Computed values

With PBEsol ΔSCF on r2SCAN+rVV10 geometries, we obtain for an N atom (bonded to 2 C and Si, and to Al of the surface) of intact adsorbed SiH(NMe2)3 on am-Al2O3 with a surface OH concentration of 7.2 per nm² (coverage 0.90 per nm²) (remark: its lab check passed, but had no case like this; one small patch, and a learned potential made the glass; the surface is metastable, as it has a lower form) a N 1s binding energy (referenced to the vacuum level of the adsorbate-free surface, calibrated to one measured line) of 405.04 eV. Calculations on a vacuum-separated ZrO2 (100) slab containing 8 cation planes and constructed from the tetragonal structure (space group P42/nmc) (indexed on a 3.6 × 3.6 × 5.2 Å cell, with 2 H2O taken up on each face per 37 Å² cell) with LDA on r2SCAN+rVV10 geometries (remark: not checked against measurements) yield an E − E_ref (ref.: bulk monoclinic P21/c with isolated H2O at 0 K) of 74.9 meV per cation and a bulk energy difference ΔE, parent phase minus monoclinic (P21/c) phase of 54.7 meV per cation.